DFT-r2SCAN gives Ba2Ta2O7 [Cmcm] a net spin moment of 0.00 μB per atom.
r2SCAN+rVV10 gives a (10-12) slab of Sr3BO3As [No. 194] an E_surf of 1.01 J m⁻².
r2SCAN's bands fitted to HSE06's (with spin-orbit coupling) predicts that Hf2N2S [No. 71] has a HSE06 band gap of the underlying bands, including spin–orbit coupling of 3.14 eV.
r2SCAN+rVV10 gives W2CuBiO8 [No. 2] a net spin moment of 0.00 μB per atom.
DFT-r2SCAN predicts that Zr3ScN4 [No. 221] has an E_f of -2.03 eV atom⁻¹.
DFT-r2SCAN gives Rh3In [P63/mmc] an elastic shear modulus of 75 GPa and a modulus of elasticity of 200 GPa.
Ziman's formula (on r2SCAN's electron-phonon coupling, with PBEsol's spin-orbit correction) predicts that Nb2TaC2 [No. 166] has a d ln ρ_e-ph/dT at T = 300 K (r2SCAN, SOC-corrected where applicable) of 0.438 % per K.
vdW-DF3-opt2 predicts that PdTa2S6 [No. 12] has a net spin moment of 0.00 μB per atom.
an independent-particle absorption spectrum (r2SCAN, shifted to HSE06's gap) gives pseudowollastonite-type SrGeO3 [C2/c] a calculated absorption onset relative to the band gap of 0.25 eV, an optical birefringence at 589 nm of 0.076 and a real refractive index (589 nm) of 1.70.
DFT-r2SCAN gives Ti3B4 [No. 71] an elastic shear modulus of 227 GPa and a modulus of elasticity of 513 GPa.
r2SCAN+rVV10, for one domain at 0 K gives ScGaO3 [Pna21] an absolute c-axis piezoelectric strain coefficient d_33 of 2.9 pC/N.
r2SCAN+rVV10 gives chalcopyrite CdSiSb2 an atomic volume of 29.9 A^3/atom.